DFT results

With transition-state theory on ωB97M-V//r2SCAN+rVV10, we obtain for tetrakis(dimethylamido)hafnium adsorbed on a full inhibitor layer of pivalic acid (bound by tBuCOOH + NH2* → C5H9O2* + NH3; 3.4 per nm²) on amorphous Si₃N₄ with 4.3×10¹⁴ cm⁻² NH₂ and 4.3×10¹⁴ cm⁻² NH (1.16 nm² of surface per supercell) (remark: not checked against measurements; one patch of a glass that a learned potential made; the slab has a lower form; with estimated vibrations) a log10 of the rate constant of molecular desorption in s⁻¹ (150 °C) of 11.4 and a log10 of the rate constant of molecular desorption in s⁻¹ (250 °C) of 12.9.
Calculations on WF6 adsorbed on a full inhibitor layer of acetic acid (bound by AcOH + OH* → C2H3O2* + H2O; 3.4 per nm²), less one molecule per cell, on amorphous SiO₂ with 4.1×10¹⁴ OH/cm² (1.45 nm² of surface per supercell) with transition-state theory on HSE06-D3(BJ)//r2SCAN+rVV10 (remark: not checked against measurements; one patch of a glass that a learned potential made; the slab has a lower form; with estimated vibrations) yield a log10 of the rate constant of molecular desorption in s⁻¹ (250 °C) of 12.8.
With transition-state theory on r2SCAN+rVV10, we obtain for Mo(CO)6 adsorbed on a full inhibitor layer of hexanethiol (bound by HexSH + OH* → C6H13S* + H2O; 4.5 per nm²) on amorphous Al2O3 with 7.2 OH per nm² (1.11 nm² cell) (remark: not checked against measurements; one patch of a glass that a learned potential made; the slab has a lower form; with estimated vibrations) a log10 of the rate constant of molecular desorption in s⁻¹ (150 °C) of 12.4.
With transition-state theory on rev-vdW-DF2//r2SCAN+rVV10, we obtain for SiHCl3 adsorbed on bare Ge(100), with buckled dimers (p(2×2)) (1.28 nm² cell) (remark: this method missed its lab check on desorption) a log10 of the rate constant of molecular desorption in s⁻¹ (150 °C) of 12.4.
With transition-state theory on optB88-vdW//r2SCAN+rVV10, we obtain for NH3 adsorbed on a full inhibitor layer of bis(dimethylamino)dimethylsilane (bound by SiMe2(NMe2)2 → SiC6H17N2* + ½ H2; 1.9 per nm²) on clean ruthenium (0001) surface (1.57 nm² of surface per supercell) (remark: r2SCAN+rVV10 missed its lab check on layers' densities and losses; the reference surface relaxed to a lower form) a log10 of the rate constant of molecular desorption in s⁻¹ (150 °C) of 12.3.
Calculations on bis(tert-butylimido)bis(dimethylamido)molybdenum adsorbed on a full inhibitor layer of ethanol (bound by EtOH → C2H5O* + ½ H2; 6.7 per nm²), less one molecule per cell, on TiN (100), bare (1.78 nm² of surface per supercell) with transition-state theory on r2SCAN+rVV10 (remark: not checked against measurements; with estimated vibrations) yield a log10 of the rate constant of molecular desorption in s⁻¹ (150 °C) of 12.6.
Calculations on bis(ethylbenzene)molybdenum adsorbed on a full inhibitor layer of acetic acid (bound by AcOH → C2H3O2* + ½ H2; 7.4 per nm²), less one molecule per cell, on bare W(110) (1.48 nm² cell) with transition-state theory on r2SCAN+rVV10 (remark: not checked against measurements; with estimated vibrations) yield a log10 of the rate constant of molecular desorption in s⁻¹ (150 °C) of 12.3.
Calculations on Mo(CO)6 adsorbed on a full inhibitor layer of 1-octanethiol (bound by OctSH → C8H17S* + ½ H2; 5.9 per nm²), less one molecule per cell, on bare Mo(110) (1.54 nm² cell) with transition-state theory on optB88-vdW//r2SCAN+rVV10 (remark: not checked against measurements; the reference layer relaxed to a lower form; with estimated vibrations) yield a log10 of the rate constant of molecular desorption in s⁻¹ (150 °C) of 12.1 and a log10 of the rate constant of molecular desorption in s⁻¹ (250 °C) of 12.9.
With transition-state theory on optB88-vdW//r2SCAN+rVV10, we obtain for bis(ethylcyclopentadienyl)ruthenium adsorbed on a full inhibitor layer of 1-hexyne (bound by BuCCH → C6H9* + ½ H2; 6.1 per nm²) on clean copper (111) surface (1.48 nm² of surface per supercell) (remark: not checked against measurements; with estimated vibrations) a log10 of the rate constant of molecular desorption in s⁻¹ (150 °C) of 12.8.
Calculations on tetrakis(ethylmethylamido)hafnium adsorbed on a full inhibitor layer of acetylacetone (enol) (bound by Hacac + OH* → C5H7O2* + H2O; 3.3 per nm²) on amorphous HfO₂ with 6.7×10¹⁴ OH/cm² (1.19 nm² of surface per supercell) with transition-state theory on optB88-vdW//r2SCAN+rVV10 (remark: not checked against measurements; crowded by its periodic images; one patch of a glass that a learned potential made; with estimated vibrations) yield a log10 of the rate constant of molecular desorption in s⁻¹ (150 °C) of 8.9, a log10 of the rate constant of molecular desorption in s⁻¹ (250 °C) of 11.1 and a log10 of the rate constant of molecular desorption in s⁻¹ (350 °C) of 12.6.
With transition-state theory on rev-vdW-DF2//r2SCAN+rVV10, we obtain for tetrakis(dimethylamido)hafnium adsorbed on a full inhibitor layer of trimethoxy(propyl)silane (bound by Si(nPr)(OMe)3 → SiC5H13O2* + CH3O*; 1.3 per nm²) on bare C54-TiSi2(001) (1.57 nm² cell) (remark: not checked against measurements; the slab has a lower form; with estimated vibrations) a log10 of the rate constant of molecular desorption in s⁻¹ (150 °C) of 12.4.
Calculations on HfCl4 adsorbed on a full inhibitor layer of acetylacetone (enol) (bound by Hacac + OH* → C5H7O2* + H2O; 3.0 per nm²) on hydroxylated monoclinic ZrO2(-111), with 4.5 bridging OH per nm² (1.33 nm² cell) with transition-state theory on ωB97M-V//r2SCAN+rVV10 (remark: not checked against measurements; the adsorbed precursor has a lower state, perhaps behind a barrier; with estimated vibrations) yield a log10 of the rate constant of molecular desorption in s⁻¹ (150 °C) of 12.8.
With transition-state theory on HSE06-D3(BJ)//r2SCAN+rVV10, we obtain for (1-ethyl-1,4-cyclohexadiene)(ethylbenzene)ruthenium adsorbed on Si(100)-(2×1), with one H on each dimer atom (1.18 nm² cell) (remark: not checked against measurements) a log10 of the rate constant of molecular desorption in s⁻¹ (150 °C) of 10.2, a log10 of the rate constant of molecular desorption in s⁻¹ (250 °C) of 11.8 and a log10 of the rate constant of molecular desorption in s⁻¹ (350 °C) of 12.8.
Calculations on tricarbonyl(trimethylenemethane)ruthenium adsorbed on a full inhibitor layer of aniline (bound by aniline + OH* → C6H6N* + H2O; 4.2 per nm²) on Cu2O(100) with 5.6 bridging OH per nm² (a model of copper's native oxide) (1.43 nm² cell) with transition-state theory on HSE06-D3(BJ)//r2SCAN+rVV10 (remark: not checked against measurements; with estimated vibrations) yield a log10 of the rate constant of molecular desorption in s⁻¹ (150 °C) of 12.5.
With transition-state theory on rev-vdW-DF2//r2SCAN+rVV10, we obtain for tricarbonyl(trimethylenemethane)ruthenium adsorbed on a full inhibitor layer of butanethiol (bound by BuSH + OH* → C4H9S* + H2O; 3.1 per nm²) on amorphous Ta₂O₅ with 4.7×10¹⁴ OH/cm² (1.27 nm² of surface per supercell) (remark: not checked against measurements; one patch of a glass that a learned potential made; the slab has a lower form; with estimated vibrations) a log10 of the rate constant of molecular desorption in s⁻¹ (150 °C) of 12.3.